{"formula": "F64H16Na16Pt7Ti", "sg": "C2/m", "xc": "r²SCAN", "density [g/cm3]": 4.23, "energy relative to the most stable decomposition products [meV atom⁻¹]": 0, "cohesive energy [eV/atom]": 3.71}
{"formula": "YCuIn", "sg": "P-62m", "xc": "r2SCAN+rVV10", "V/N [Å³ per atom]": 21}
{"formula": "Co7NiSi16", "sg": "Fm-3m", "case": "Co_i", "xc": "r²SCAN", "binding energy of an extra cobalt atom to the host lattice [eV]": 0.37, "ΔV_rel(Co_i) [Å3]": 3.3, "change in total magnetic moment of the cell on adding one Co atom [μB]": 0.00}
{"formula": "Gd2Os", "sg": "I4/mmm", "xc": "r²SCAN", "net magnetization [μ_B/atom]": 0.0}
{"formula": "F2NiO6S2", "sg": "R-3", "xc": "r2SCAN+U+rVV10", "density [g/cm3]": 3.03, "energy relative to the most stable decomposition products [meV atom⁻¹]": -44}
{"formula": "ScAlCO", "sg": "P63mc", "xc": "DD-r2SCANH", "excess of the smallest direct bandgap over the fundamental bandgap at the DD-r2SCANH level [eV]": 1.27}
{"formula": "durangite (AlAsFNaO4)", "case": "(100)-oriented surface", "xc": "r²SCAN", "surface energy γ [J m⁻²]": 0.8}
{"formula": "Ir4Mg3Ta", "sg": "P4/mmm", "xc": "r²SCAN", "net magnetization [μ_B/atom]": 0.0}
{"formula": "(0001)-oriented AlCaLa surface", "sg": "P63/mmc", "xc": "r²SCAN", "work function [eV]": 2.6}
{"formula": "(101)-oriented L10 iron palladium surface", "sg": "P4/mmm", "xc": "r²SCAN", "work function [eV]": 4.6}
{"formula": "Ac3N2", "sg": "R-3m", "xc": "r²SCAN", "V/N [Å³ per atom]": 26}
{"formula": "Fe2Al", "sg": "P-3m1", "case": "(01-12) surface", "xc": "r²SCAN", "surface energy γ [J m⁻²]": 2.3}
{"formula": "(-111)-oriented Be8Cd15O24Ta surface", "sg": "P1", "xc": "r²SCAN", "surface energy γ [J m⁻²]": 0.8}
{"formula": "(211)-oriented Cu2InO4 surface", "sg": "I41/a", "xc": "r²SCAN", "remark": "may be polar", "surface energy γ [J m⁻²]": 1.2}
{"formula": "Li2VO3", "sg": "C2/m", "xc": "HSE06", "calculated electronic band gap [eV]": 3.0}
{"formula": "tri-α-PbO2-type zinc tantalate", "case": "Zr_i", "xc": "the study of a defect (r2SCAN, against HSE06's band edges, with one trapped carrier's self-interaction removed)", "E_form (mid-gap Fermi level, growth conditions favoring the defect) [eV]": -2.55, "formation energy of the interstitial with the Fermi level at midgap, referenced to the pure element [eV]": -6.76}
{"formula": "Co5Fe3(PO4)6", "sg": "P-1", "xc": "r2SCAN+U", "shear modulus of elasticity [GPa]": 55, "E-modulus [GPa]": 144}
{"formula": "DyGeIr", "sg": "Pnma", "xc": "r²SCAN", "K_0 [GPa]": 148}
{"formula": "CrLa8O32V7", "sg": "P1", "xc": "HSE06", "calculated electronic band gap [eV]": 2.7}
{"formula": "(103)-oriented Ir2Si2Th surface", "sg": "I4/mmm", "xc": "r²SCAN", "surface energy γ [J m⁻²]": 1.7}
{"formula": "CaZr(BO3)2", "sg": "R-3", "case": "(10-14) surface", "xc": "r²SCAN", "surface energy γ [J m⁻²]": 0.9}
{"formula": "CHf2", "sg": "Fd-3m", "xc": "r²SCAN", "V/N [Å³ per atom]": 16}
{"formula": "(101)-oriented AgLa2Se surface", "sg": "Cmcm", "xc": "r²SCAN", "surface energy γ [J m⁻²]": 0.7}
{"formula": "(101)-oriented alpha-BiLi surface", "xc": "r²SCAN", "work function [eV]": 4.0}